Simulation summary

## monoclinic ordered Ge0.75Si0.25 [C2], As dopant on a Si site (As_Si) (next to 3 Ge and 1 Si), 1 of 6 replaced
rSCAN results
remark: doubtful: it includes the strain energy of another functional's geometry
substitution energy: 0.33 eV

## Ba2LaRuO6 [P-1], Si substituting for Ru, 1 in 4
r2SCAN results
remark: not the ground state
substitution energy: -3.01 eV

## monoclinic Mo1 S2 Te2 W1 [P2_1/m], Sc dopant on a Mo site (Sc_Mo), 1 of 4 replaced
vdW-DF3-opt2 results
remark: doubtful: it includes the strain energy of another functional's geometry
substitution energy: -1.37 eV

## trigonal titanium diboride (TiB2) [P-3m1], Zr dopant on a Ti site (Zr_Ti), 1 of 18 replaced
r2SCAN+rVV10 results
substitution energy: 0.70 eV

## Ag2AlAsS4 [P1], Zn substituting for As, 1 in 4
LDA results
remark: doubtful: it includes the strain energy of another functional's geometry
substitution energy: -1.18 eV

## Rh2CuAl8 [C2/m], Ge substituting for Al (13-fold site), 1 in 24
optB88-vdW results
remark: doubtful: it includes the strain energy of another functional's geometry
substitution energy: 0.64 eV

## Cr2Pd9Zn [P4/mmm], Ti substituting for Cr, 1 in 8
PBEsol results
remark: not the ground state
substitution energy: -2.63 eV

## tetragonal strontium hafnate, Ru dopant on a Hf site (Ru_Hf), 1 of 6 replaced
r2SCAN results
remark: doubtful
substitution energy: 8.25 eV

## orthorhombic Cu1 Pt1 [Pmc2_1], Pd dopant on a Pt site (Pd_Pt) (next to 9 Cu and 3 Pt), 1 of 12 replaced
r2SCAN+SOC results
remark: doubtful: it includes the strain energy of another functional's geometry
substitution energy: 0.06 eV

## tetragonal Al3 La2 Pd4 Si1 [P-4m2], In dopant on a Pd site (In_Pd) (site 2 of 3), 1 of 16 replaced
r2SCAN+SOC results
substitution energy: 0.95 eV

## tetragonal Cu2 Ni1 Te4 Zn1 [I-42m], P dopant on a Te site (P_Te), 1 of 16 replaced
PBEsol results
substitution energy: 0.52 eV

## L12 Ni3Ge, Sn dopant on a Ge site (Sn_Ge), 1 of 8 replaced
SOGGA results
substitution energy: 0.66 eV